Formula	System	Functional	Remark	Energy change on moving the solute from a substitutional site in bulk Mo to the most stable segregation site [eV]
W at the Σ11 symmetric tilt grain boundary of bcc Mo with boundary plane (332) and tilt axis [1-10]	area per solute atom of 0.93 nm²	RPBE	the same calculation in r2SCAN missed its lab check	0.01